DFT results

Rh2LiGe (Fm-3m, #225) / r2SCAN / ω_max(Γ) without LO-TO splitting 454 cm-1 / lowest optical phonon frequency 206 cm-1 / RMS phonon frequency 273 cm-1
strontium selenogallate (I422, #97) / r2SCAN / ω_max(Γ) without LO-TO splitting 289 cm-1 / frequency of the most intense IR-active mode 217 cm-1 / relative contribution of the strongest band to the total infrared intensity 44 % / IR intensity of the strongest mode 635 km/mol per formula unit / volume-normalised total infrared band strength 7.54 km/mol per Å³
Tl4Na (C2/m, #12) / r2SCAN / ω_max(Γ) without LO-TO splitting 112 cm-1 / lowest optical phonon frequency 19 cm-1 / frequency ω for in-phase motion of sodium and its periodic copies 96 cm-1
ZrLi2TeO6 (R3, #146) / r2SCAN+rVV10 / ω_max(Γ) without LO-TO splitting 814 cm-1 / position of the strongest Raman peak between 120 and 400 cm⁻¹ 368 cm-1 / Raman scattering efficiency of the strongest peak in the 120–400 cm⁻¹ range 118.8 10⁻⁹ per cm and steradian / total Raman efficiency S_tot in the 120–400 cm⁻¹ window without LO lines 201.8 10⁻⁹ per cm and steradian / peak area of the strongest Raman mode in the 120–400 cm⁻¹ region normalized to the area of the entire spectrum 18 %
Pd4Lu5La (P4/mmm, #123) / r2SCAN / ω_max(Γ) without LO-TO splitting 141 cm-1 / lowest optical phonon frequency 30 cm-1 / frequency ω for in-phase motion of lanthanum and its periodic copies 66 cm-1
Pb2O(SO4) (C2/m) / r2SCAN / ω_max(Γ) without LO-TO splitting 1091 cm-1 / position of the strongest Raman peak between 120 and 400 cm⁻¹ 151 cm-1 / Raman scattering efficiency of the strongest peak in the 120–400 cm⁻¹ range 203.9 10⁻⁹ per cm and steradian / total Raman efficiency S_tot in the 120–400 cm⁻¹ window without LO lines 279.0 10⁻⁹ per cm and steradian / peak area of the strongest Raman mode in the 120–400 cm⁻¹ region normalized to the area of the entire spectrum 28 %
calcium titanate (R3c, #161) / r2SCAN / ω_max(Γ) without LO-TO splitting 831 cm-1 / position of the strongest Raman peak between 120 and 400 cm⁻¹ 262 cm-1 / Raman scattering efficiency of the strongest peak in the 120–400 cm⁻¹ range 1354.9 10⁻⁹ per cm and steradian / total Raman efficiency S_tot in the 120–400 cm⁻¹ window without LO lines 4333.9 10⁻⁹ per cm and steradian / peak area of the strongest Raman mode in the 120–400 cm⁻¹ region normalized to the area of the entire spectrum 23 %
KSbCl2F2 (P21/m, #11) / r2SCAN / ω_max(Γ) without LO-TO splitting 535 cm-1 / position of the strongest Raman peak between 120 and 400 cm⁻¹ 238 cm-1 / Raman scattering efficiency of the strongest peak in the 120–400 cm⁻¹ range 312.9 10⁻⁹ per cm and steradian / total Raman efficiency S_tot in the 120–400 cm⁻¹ window without LO lines 651.2 10⁻⁹ per cm and steradian / peak area of the strongest Raman mode in the 120–400 cm⁻¹ region normalized to the area of the entire spectrum 26 %
germanium dichloride (Pnma, #62) / r2SCAN+rVV10 / ω_max(Γ) without LO-TO splitting 321 cm-1 / position of the strongest Raman peak between 120 and 400 cm⁻¹ 273 cm-1 / Raman scattering efficiency of the strongest peak in the 120–400 cm⁻¹ range 584.2 10⁻⁹ per cm and steradian / total Raman efficiency S_tot in the 120–400 cm⁻¹ window without LO lines 1288.5 10⁻⁹ per cm and steradian / peak area of the strongest Raman mode in the 120–400 cm⁻¹ region normalized to the area of the entire spectrum 32 %
CoLiK2H6 (P-3m1, #164) / r2SCAN / ω_max(Γ) without LO-TO splitting 1755 cm-1 / frequency of the most intense IR-active mode 1538 cm-1 / relative contribution of the strongest band to the total infrared intensity 52 % / IR intensity of the strongest mode 3763 km/mol per formula unit / volume-normalised total infrared band strength 57.54 km/mol per Å³
Bi2YO4Cl (P4/mmm, #123) / r2SCAN / ω_max(Γ) without LO-TO splitting 549 cm-1 / ν (strongest Raman line) 125 cm-1 / scattering efficiency S of the strongest band at Raman shifts above 50 cm⁻¹ 289.2 10⁻⁹ per cm and steradian / differential Raman cross-section per unit volume summed over all non-LO lines above 50 cm⁻¹ 761.6 10⁻⁹ per cm and steradian / contribution of the strongest Raman mode to the total peak area above 50 cm⁻¹ (without longitudinal optical modes) 38 %
Cs2LiBiO4 (I-4) / r2SCAN / ω_max(Γ) without LO-TO splitting 633 cm-1 / ν (strongest Raman line) 633 cm-1 / scattering efficiency S of the strongest band at Raman shifts above 50 cm⁻¹ 933.9 10⁻⁹ per cm and steradian / differential Raman cross-section per unit volume summed over all non-LO lines above 50 cm⁻¹ 1637.4 10⁻⁹ per cm and steradian / contribution of the strongest Raman mode to the total peak area above 50 cm⁻¹ (without longitudinal optical modes) 57 %
FeBaNa2H6 (F-43m, #216) / r2SCAN / ω_max(Γ) without LO-TO splitting 1653 cm-1 / frequency of the most intense IR-active mode 1485 cm-1 / relative contribution of the strongest band to the total infrared intensity 79 % / IR intensity of the strongest mode 6539 km/mol per formula unit / volume-normalised total infrared band strength 72.07 km/mol per Å³
Li2ThC3N6 (R-3c, #167) / r2SCAN / ω_max(Γ) without LO-TO splitting 2238 cm-1 / Raman scattering efficiency of the strongest peak in the 120–400 cm⁻¹ range 336.7 10⁻⁹ per cm and steradian / total Raman efficiency S_tot in the 120–400 cm⁻¹ window without LO lines 847.7 10⁻⁹ per cm and steradian / peak area of the strongest Raman mode in the 120–400 cm⁻¹ region normalized to the area of the entire spectrum 27 %
ThC3 (C2/m, #12) / r2SCAN / ω_max(Γ) without LO-TO splitting 1690 cm-1 / lowest optical phonon frequency 197 cm-1 / RMS phonon frequency 670 cm-1
lead-tin yellow type I (Pb2SnO4) (P42/mbc, #135) / r2SCAN / ω_max(Γ) without LO-TO splitting 615 cm-1 / position of the strongest Raman peak between 120 and 400 cm⁻¹ 129 cm-1 / Raman scattering efficiency of the strongest peak in the 120–400 cm⁻¹ range 646.0 10⁻⁹ per cm and steradian / total Raman efficiency S_tot in the 120–400 cm⁻¹ window without LO lines 967.0 10⁻⁹ per cm and steradian / peak area of the strongest Raman mode in the 120–400 cm⁻¹ region normalized to the area of the entire spectrum 49 %
NiSc2LiC4 (Immm, #71) / r2SCAN / ω_max(Γ) without LO-TO splitting 1370 cm-1 / lowest optical phonon frequency 207 cm-1 / RMS phonon frequency 524 cm-1